Calculated properties

Task: estimate the r²SCAN with a full core hole result for an O atom (neighbours Ga at 1.80 Å (which has 4 O), In at 2.16 Å (6 O), In at 2.18 Å (5 O); 2.98 Å from the defect) at an O vacancy (charge +2; the missing O was bonded to 2 In and 1 Ga; nearest metals In at 2.5 Å, In at 2.6 Å, Ga at 2.9 Å, Ga at 3.1 Å and In at 3.5 Å) in amorphous In-Ga oxide (In:Ga = 3:1) (1 eV broadening, energy scale calibrated to ZnO's measured peak) (remark: not checked against measurements; a learned potential made the glass).
Answer: peak absorption cross section at the oxygen K edge (1st peak out of 4) 1.01 Mb, O K-edge XAS intensity at the top of peak 2 of 4 (as a cross section) 0.76 Mb, O K-edge XANES peak cross-section (peak 3 of 4) 0.72 Mb and absolute height of the 4th of 4 oxygen K-edge XAS peaks 0.74 Mb